Crystal & System & Theory & Remark & Formation energy E$_f$ with respect to gaseous SiH$_4$, HI and H$_2$ [eV] \\
\hline
SiH$_2$I adsorbed on a silicon-terminated Mo$_3$Si(110) slab precovered with 7.4 bromine atoms per nm² & 1.35 nm² of surface per periodic cell & rev-vdW-DF2 & this method missed its lab check on clean surfaces; the layer rearranges into a higher form than its reference, and a lower one may exist & -0.42 \\